Simulation summary

gaseous CrF5, name: chromium pentafluoride by B2GP-PLYP-D3(BJ)//ωB97X-D3(BJ) (remark: not checked against measurements; a ground state's spin is unsure) -> adiabatic ionization energy (cation is a weakly bound complex of fragments) 12.97 eV
gaseous CH3S(O)CH2 by ωB97M-V//ωB97X-D3(BJ) (remark: not checked against measurements) -> adiabatic IP (cation undergoes rearrangement) 7.17 eV
gaseous CF2CCH by ωB97M-V//ωB97X-D3(BJ) (remark: not checked against measurements) -> adiabatic ionization energy (AIE) 8.14 eV
gaseous GaMe2Et, name: ethyldimethylgallium by ωB97M-V//ωB97X-D3(BJ) (remark: not checked against measurements) -> adiabatic ionization energy (AIE) 8.09 eV
gaseous Al(NHtBu), name: (tert-butylamido)aluminium by ωB97M-V//ωB97X-D3(BJ) (remark: not checked against measurements) -> adiabatic ionization energy (AIE) 7.86 eV
gaseous SiH3, name: silyl radical by B2GP-PLYP-D3(BJ)//ωB97X-D3(BJ) -> adiabatic ionization energy (AIE) 8.02 eV, adiabatic EA 1.24 eV
gaseous MgF2, name: magnesium difluoride by PBE0-D3(BJ)//ωB97X-D3(BJ) (remark: not checked against measurements) -> adiabatic ionization energy (AIE) 12.44 eV, vertical electron affinity 0.47 eV, adiabatic EA 0.83 eV, vertical detachment energy of the anion 1.47 eV
gaseous YHEt, name: ethylhydridoyttrium by ωB97M-V//ωB97X-D3(BJ) (remark: not checked against measurements) -> adiabatic IP (cation undergoes rearrangement) 5.46 eV